First-principles data

Calculations on SrIr2O4 (space group P21/m) with HSE06 yield a calculated minimum vertical gap between the valence and conduction bands of 3.30 eV. With r²SCAN+D4, we obtain for ScSbSe3 (space group Pnma, no. 62) a calculated minimum vertical gap between the valence and conduction bands of 1.39 eV. With r²SCAN+rVV10, we obtain for As4S5 (space group P21/m) a calculated minimum vertical gap between the valence and conduction bands of 2.22 eV. Calculations on B2AsP (space group P-4m2, no. 115) with HSE06 yield a calculated minimum vertical gap between the valence and conduction bands of 2.00 eV.